{"formula": "monoclinic C2H8N8O6Sr", "sg": "C2/c, #15", "xc": "r2SCAN+rVV10", "energy above the hull (EAH) [meV atom⁻¹]": 337, "cohesion energy [eV atom⁻¹]": 4.29, "ρ [g/cc]": 2.22}
{"formula": "monoclinic V2O(BO3)", "sg": "P21/c, #14", "xc": "r2SCAN+U", "elastic modulus c46 [GPa]": 9.7}
{"formula": "rhombohedral Li3Mg5PbBi3", "sg": "R3m, #160", "xc": "r2SCAN+rVV10", "E(VB) − E(VB−1) [eV]": 0.00}
{"formula": "trigonal Ta5Mo4", "sg": "P-3m1, #164", "xc": "DFT-r2SCAN", "real permittivity ε′ at 633 nm": -0.07, "dielectric loss factor ε″ at 633 nm wavelength": 22}
{"formula": "triclinic TlCu2OsCl8", "sg": "P-1, #2", "xc": "r2SCAN+U+rVV10", "Tl 6s partial density of states at the Fermi level per eV per Tl atom": 0.005, "Tl 6p partial density of states at the Fermi level per eV per Tl atom": 0.007, "Cu 3d partial density of states at the Fermi level per eV per Cu atom": 0.49, "Os 5d partial density of states at the Fermi level per eV per Os atom": 0.28, "Cl 3p partial density of states at the Fermi level per eV per Cl atom": 0.10}
{"formula": "tetragonal La2RuRhP2O2", "sg": "P-4m2, #115", "xc": "DFT-r2SCAN", "formation energy [eV atom⁻¹]": -2.3}
{"formula": "triclinic BiFeO(AsO4)", "sg": "P-1, #2", "xc": "r2SCAN+U", "hole effective mass along a direction 2° from [1−1−1] [m0]": 48}
{"formula": "tetragonal Fr2YbBr4", "sg": "I4/mmm, #139", "xc": "r2SCAN+rVV10", "bulk modulus B [GPa]": 19}
{"formula": "monoclinic CrV2Te4", "sg": "Cm, #8", "xc": "DFT-r2SCAN", "electric field gradient (EFG) Vzz at chromium nuclei [×10²¹ V/m²]": -0.90, "electric field gradient asymmetry η at the chromium nucleus": 0.13, "Cr quadrupolar coupling constant CQ (absolute value) [MHz]": 3.28, "maximum chromium nuclear quadrupole resonance (NQR) frequency [MHz]": 1.64}
{"formula": "HgTl4OSe", "sg": "P21/m", "xc": "r2SCAN+rVV10", "Hg 5d PDOS per atom integrated over occupied states": 9.9, "centre of gravity of the occupied Hg 5d states with respect to the top of the valence band [eV]": -6.69, "Tl 6s PDOS per atom integrated over occupied states": 1.7, "centre of gravity of the occupied Tl 6s states with respect to the top of the valence band [eV]": -4.69, "Tl 6p PDOS per atom integrated over occupied states": 1.1, "centre of gravity of the occupied Tl 6p states with respect to the top of the valence band [eV]": -3.15}
{"formula": "SrCaSn(PO4)2", "sg": "P21/m", "xc": "DFT-r2SCAN", "Ca quadrupolar coupling constant CQ (absolute value) [MHz]": 2.14, "maximum calcium nuclear quadrupole resonance (NQR) frequency [MHz]": 0.424, "electric field gradient (EFG) Vzz at tin nuclei [×10²¹ V/m²]": -32.4, "electric field gradient asymmetry η at the tin nucleus": 0.03}
{"formula": "monoclinic Cs3Ba(AsO4)2", "sg": "C2/m, #12", "xc": "DFT-r2SCAN", "CBM effective mass [m0]": 4.40}
{"formula": "monoclinic La4SiTeSe2", "sg": "P2/m, #10", "xc": "r2SCAN+rVV10", "V/N [Å^3/atom]": 30}
{"formula": "Cs3ScV2O8", "sg": "P-3m1", "xc": "DFT-r2SCAN", "shear modulus of elasticity [GPa]": 24.4, "modulus of elasticity [GPa]": 64.3, "Poisson's ratio": 0.32, "ρ [g/cc]": 4.43, "bulk modulus (K) [GPa]": 54.5, "universal anisotropy": 2.1}
{"formula": "hexagonal Ti4AuInN2", "sg": "P-6m2, #187", "xc": "DFT-r2SCAN", "average net Bader charge per Ti atom [e]": 1.49, "average net Bader charge per Au atom [e]": -1.22, "average net Bader charge per In atom [e]": -0.86, "average net Bader charge per N atom [e]": -1.94}
{"formula": "LiCoS2", "sg": "P-3m1", "xc": "DFT-r2SCAN", "Co quadrupolar coupling constant CQ (absolute value) [MHz]": 20.8, "maximum cobalt nuclear quadrupole resonance (NQR) frequency [MHz]": 4.46, "electric field gradient (EFG) Vzz at sulfur nuclei [×10²¹ V/m²]": -2.95, "electric field gradient asymmetry η at the sulfur nucleus": 0.00, "S quadrupolar coupling constant CQ (absolute value) [MHz]": 4.96, "maximum sulfur nuclear quadrupole resonance (NQR) frequency [MHz]": 2.48}